{"compound": "In6N3PAs2", "space_group": "#157", "system": "at p = 8 GPa", "method": "hybrid DFT (HSE06)", "DOS near EF (about ±0.4 eV) [states/eV per atom]": 0.093}
{"compound": "SnAu3MnMg", "space_group": "#160", "method": "DFT (r2SCAN)", "remark": "not the ground state", "DOS near EF (about ±0.4 eV) [states/eV per atom]": 0.386, "spin polarization near the Fermi level [%]": -25.89, "maximum phonon frequency at Γ (simulation cell) [cm^-1]": 242.6, "highest spin moment of any atom [μB]": 4.359}